Crystal; Case; Method; Remark; Shift of the electron barrier (positive if the effective work function rises) [eV]
F on O's site in a stack of monoclinic HfO2(001) between TiN(111) electrodes; 2.2 Å from the electrode's outer plane at interface 1, at a site bonded to 2 Hf + 1 Ti, 6.3×10¹³ per cm²; LAK; "one site in one model; only its sign was checked against measurements"; -0.06
interstitial O in a stack of amorphous Al2O3 between Mo(110) electrodes; 2.1 Å from the electrode's outer plane at interface 1, 8.9×10¹³ per cm²; DFT-PBEsol; "one site in one model; only its sign was checked against measurements"; -0.05